{"compound": "BaAg2As2", "space_group": "I4/mmm", "system": "neutral silver antisite on the arsenic site, 25-site supercell", "method": "PBE", "density of states within about 0.4 eV of the Fermi level [states/eV per atom]": 0.295}
{"compound": "HfNbCN", "space_group": "R3m", "system": "neutral hafnium antisite on the niobium site, 28-site supercell", "method": "r2SCAN+SOC", "density of states within about 0.4 eV of the Fermi level [states/eV per atom]": 0.277}
{"compound": "ZrTiSi4", "space_group": "F222", "system": "neutral Si vacancy (next to 9 Si, 3 Ti and 2 Zr), 36-atom cell", "method": "PBE", "density of states within about 0.4 eV of the Fermi level [states/eV per atom]": 0.444}
{"compound": "WMo", "space_group": "P4/mmm", "system": "neutral vacant molybdenum site, biaxial ε∥ = +0.75% on (001), 32 atoms/cell", "method": "PBE", "density of states within about 0.4 eV of the Fermi level [states/eV per atom]": 0.530}